Q: What does r2SCAN with a full core hole give for the O atom (of those within 4 Å) whose 1s level changes most at an O vacancy (charge +2) in amorphous indium gallium zinc oxide with an atomic ratio of In:Ga:Zn = 1:3:2 (remark: such values missed their lab check; a learned potential made the glass; some sites include a lasting rearrangement of the glass)?
A: The 1σ spread in the O K-edge centroid shift across 16 sites is 0.28 eV, the shift of the intensity-weighted mean energy of the oxygen K-edge absorption from the same atom's defect-free value, averaged across the 5 sites where the absorber is bound to 2 Ga and 1 Zn is -0.09 eV, the shift of the centroid of the O K-edge absorption (relative to the same atom without the defect, mean over the 3 sites where it's bonded to 3 Ga) is -0.01 eV and the shift of the centroid of the O K-edge absorption (relative to the same atom without the defect, mean over the 3 sites where it's bonded to 1 In, 2 Ga and 1 Zn) is -0.14 eV.